Q: What does PBE give for the neutral Al vacancy in tetragonal gamma-lithium metaaluminate (supercell size: 32 atoms, reference: pure elements) (remark: doubtful: it includes the strain energy of another functional's geometry)?
A: The defect formation energy is 12.55 eV.

Task: estimate the PET-OMAD-S (machine-learned potential) result for the (11-20) surface of CaTlScN2 in R3m (6.8 Å film).
Answer: γ_surf 1.31 J m⁻²

Q: What does MACE-MPA-0 (machine-learned potential) give for SnSiO4 in P21?
A: The isotropic shear modulus μ (Hill approximation) is 29.39 GPa, the polycrystalline Young's modulus (Hill) is 67.26 GPa, the largest normal-mode wavenumber at the simulation cell's Brillouin-zone center is 1037 cm⁻¹, the Poisson's ratio (Hill) is 0.144, the longitudinal wave velocity of the polycrystalline aggregate is 4.366 km/s and the aggregate shear-wave velocity VS is 2.815 km/s.

Task: estimate the PBE result for diamond cubic elemental silicon(001) (hydrogen-terminated film, 16.3 Å thick).
Answer: ionization potential (IP) 4.88 eV

Task: estimate the r²SCAN result for the (100) surface of ZrCuSiP in P4/nmm (7.1 Å film) (remark: doubtful: it includes the strain energy of another functional's geometry).
Answer: γ_surf 1.91 J m⁻²

Task: estimate the PBEsol result for Fe1 Li1 P1 in No. 129.
Answer: DOS within ~0.2 eV of EF 0.507 states/eV per atom

Task: estimate the SevenNet-l3i5 (machine-learned potential) result for a neutral In-on-Sb antisite (site 1 of 6) in In2Ga3AlSb6 in P1 (24-atom cell, from the pure elements).
Answer: defect formation energy 0.68 eV

Task: estimate the PBE result for a neutral F vacancy (next to 1 Ba and 2 Sr) in BaSrF4 in Pmn21 (24-atom cell).
Answer: average outward displacement of the defect's nearest neighbors 0.051 Å and largest host-atom relaxation distance 0.077 Å